NaAuPbSe2 [P2/c]; DFT-HSE06; mean Au–neighbor distance (2 nearest neighbors): 2.420 Å
Co-Ni-Al compound Co₂NiAl₃ [Cmmm]; vdW-DF2; mean density of states in a window of roughly ±0.4 eV centred on EF: 0.490 states/eV per atom; spin polarization around the Fermi energy: 13.99 %; largest atomic spin magnetic moment: 0.445 Bohr magnetons
As₃Ga₅InSb₃ [Pm], neutral Sb monovacancy (next to 4 Ga), simulation box of 24 atoms; DFT-r2SCAN; average displacement of first-nearest-neighbor atoms away from the defect site: -0.259 Å; maximum atomic displacement in the host lattice: 0.564 Å
Hf2Ta4SiGe3 [Amm2]; DFT-r2SCAN; mean Ge–neighbor distance (9 nearest neighbors): 2.695 Å
indium gallium aluminum antimonide InGaAl₃Sb₅ [P1], Sb-site As (next to 2 Al and 2 In), sublattice concentration 1/15; GW (G0W0@r2SCAN); calculated max. energy gap near EF: 1.339 eV; calculated gap between the highest occupied and lowest unoccupied levels: 1.339 eV
Ni-Zn-Al compound Ni₄ZnAl₃ [P4/mmm], (110) surface, 4.0 Å thick film; DFT-r2SCAN; E_surf: 1.82 J/m²
Ba₂Li₂PSb [P6̄m2], (112̄0) surface, 4.7 Å thick film; DFT-r2SCAN; E_surf: 0.54 J/m²
Au-Cu compound Au₃Cu [Pmmn]; r2SCAN+SOC; mean density of states in a window of roughly ±0.2 eV centred on EF: 0.297 states/eV per atom
CoNi2Cu4 [Immm]; DFT-PBEsol; mean density of states in a window of roughly ±0.4 eV centred on EF: 0.956 states/eV per atom; spin polarization around the Fermi energy: -45.86 %; largest atomic spin magnetic moment: 1.655 Bohr magnetons
W-Rh compound WRh₃ [P6₃/mmc], W-site Sn, sublattice concentration 1/6; vdW-DF-cx (remark: doubtful: it includes the strain energy of another functional's geometry); ΔE_sub: 0.23 eV
AlAs₄Ga₅Sb₂ [Pmm2]; HISS; calculated max. energy gap near EF: 1.442 eV; calculated gap between the highest occupied and lowest unoccupied levels: 1.442 eV
copper bismuth oxide Cu₃BiO₄ [Pm3̄n], O-site Cl, sublattice concentration 1/16; PBEsol+D3(BJ); mean density of states in a window of roughly ±0.4 eV centred on EF: 0.408 states/eV per atom
zirconium nickel silicide Zr₂NiSi₂ [C2/m], (010) surface, 5.8 Å thick film; PBEsol+DMFT; largest lasting magnetic moment of any d shell in the paramagnetic regime: 0.039 Bohr magnetons; instantaneous d-shell moment (maximum over sites): 1.032 Bohr magnetons; quasiparticle mass enhancement: 1.036
BaFe2Se4 [I4/m]; DFT-r2SCAN (remark: not the ground state; doubtful); average volume per atom: 23.3 Å³ per atom
Cl₂Co₂O₃Te [P2₁/m]; DFT-HSE06; magnetic moment per atom: 0.75 Bohr magnetons per atom
indium gallium aluminum nitride InGaAl₂N₄ [Pm], neutral N monovacancy (site 3 of 8), 32-atom supercell, referenced to the pure elements; r2SCAN+D4 (remark: doubtful: it includes the strain energy of another functional's geometry); E_f: 5.01 eV